DFT results

Formula  Symmetry  System  Theory  Remark  Electron affinity [eV]
orthorhombic In3Al2As4Sb(100) slab  #44  8.5 Å thick  HISS  -  3.80
SnGeSe2  P21/m  sheet, 2 layers  optB86b-vdW  -  3.72
Pt2S3Se  Cm  sheet, 1 layer  r²SCAN-L  doubtful  4.66
orthorhombic Rb2KOCl(110) slab  #63  3.9 Å thick  r2SCAN  -  0.78